Calculated properties

## tetragonal Hf₀.₅Zr₀.₅O₂ in P42/nmc with Si at 6.25% of the cation sites and uncompensated O vacancies at 1.56% of the O sites, stress-free, one quasi-random Hf15Zr15Si2O63 cell
HSE06 on r2SCAN+rVV10 geometries results
remark: not checked against measurements; the tetragonal cell is distorted, and is tetragonal only on average
calculated band gap (counting any defect levels): 2.14 eV

## a bilayer of GaSe-type Ga2SSe (S-Ga-Ga-Se from the bottom) on SnS2 in AbC AbbA stacking, sites lettered from the bottom, anions in capitals, strained to a common lattice
DFT (LDA) results
remark: not checked against measurements
calculated band gap: 0.82 eV

## zinc blende AlN with Be on 25% of the cation sites and Ge on 25% of the cation sites, stress-free, one quasi-random Al24Be12Ge12N48 cell
DFT-PBEsol results
remark: the same calculation in HSE06 missed its lab check
calculated band gap (counting any defect levels): 2.45 eV

## antiparallel MgCl₂/ZrS₂ heterobilayer with AbC AcB stacking (MgCl₂ on top), sites lettered from the bottom, anions in capitals, strained to a common lattice
HSE06 on r2SCAN+rVV10 geometries results
remark: not checked against measurements
calculated band gap: 1.94 eV

## wurtzite Al₀.₇₅Sc₀.₂₅N in which Si replaces 4.17% of the cations and C replaces 4.17% of the anions, stress-free, one quasi-random Al34Sc12Si2C2N46 cell, uniform polarization reversal through the layered hexagonal structure
HSE06 on r2SCAN+rVV10 geometries results
calculated band gap (at the transition state): 3.06 eV

## ZrO₂:Al (12.5 cat%) in the monoclinic P21/c phase with compensating V_O on 3.12% of sites, clamped to the polar phase's (111) plane at +2% biaxial strain, in its own lowest orientation, one quasi-random Zr28Al4O62 cell
HSE06 on r2SCAN+rVV10 geometries results
remark: not checked against measurements
calculated band gap (counting any defect levels): 5.04 eV

## polar orthorhombic (Pca21) HfO2 with La on 12.5% of the cation sites and compensating vacancies on 3.12% of the O sites, with the dopants clustered on neighbouring sites, stress-free, Hf28La4O62 cell, lowest unconstrained path found for polarization reversal in 32 formula units
HSE06 on r2SCAN+rVV10 geometries results
remark: the polar phase is strongly distorted
calculated band gap (at the transition state): 5.71 eV

## polar orthorhombic ZrO₂ (S.G. 29, Pca21), 1.56% O site vacancies, uncompensated, clamped to the polar phase's (001) plane at +2% biaxial strain, in its own lowest orientation, Zr32O63 cell
DFT-PBEsol results
remark: not checked against measurements
calculated band gap (counting any defect levels): 1.26 eV

## tetragonal P42/nmc Hf₀.₅Zr₀.₅O₂ with Sc and Mo substituting 12.5% and 6.25% of the cations, respectively, stress-free, one quasi-random Hf13Zr13Sc4Mo2O64 cell
r2SCAN+rVV10 results
remark: not checked against measurements
calculated band gap (counting any defect levels): 2.58 eV

## 2D Sn₂SSe (SnS prototype), top Sn+S, bottom Sn+Se, relaxed from a polar start
DFT-PBEsol results
remark: not checked against measurements
calculated band gap: 0.91 eV

## anatase TiO₂ supercell of 16 formula units with 1 P substituting for Ti and 1 N for O, lowest arrangement found, stress-free, space group P1
DFT (LDA) results
remark: not checked against measurements
calculated band gap: 1.92 eV

## HfSe₂ under ZrSSe (S-Zr-Se from the bottom), AbC BaC-stacked bilayer, sites lettered from the bottom, anions in capitals, strained to a common lattice
HSE06 on r2SCAN+rVV10 geometries results
remark: not checked against measurements
calculated band gap: 1.15 eV

## Y,Mo:HfO₂, orthorhombic Pbcn, 12.5% Y + 6.25% Mo on cation sites, stress-free, one quasi-random Hf26Y4Mo2O64 cell
HSE06 on r2SCAN+rVV10 geometries results
remark: not checked against measurements
calculated band gap (counting any defect levels): 3.50 eV

## polar orthorhombic (Pca21) Hf0.5Zr0.5O2 with Al on 3.12% of the cation sites and H on 1.56% of the anion sites, stress-free, one quasi-random Zr16Hf15AlO63H cell, uniform polarization reversal through the tetragonal structure
HSE06 on r2SCAN+rVV10 geometries results
calculated band gap (at the transition state): 5.90 eV

## an α-In2Se3-type monolayer of Al2SeTe2 (Se-Al-Te-Al-Te from the bottom), the polar form is the one with its fourfold metal below, in the reversed form with its fourfold metal above, on the polar form's lattice
HSE06 on r2SCAN+rVV10 geometries results
remark: not checked against measurements
calculated band gap: 1.56 eV

## Be-doped layered hexagonal ZnO (25% of cation sites, layers held flat), clamped to the wurtzite phase's (0001) plane at +1% biaxial strain, one quasi-random Zn36Be12O48 cell
HSE06 on r2SCAN+rVV10 geometries results
remark: this method missed its lab check
calculated band gap (counting any defect levels): 3.52 eV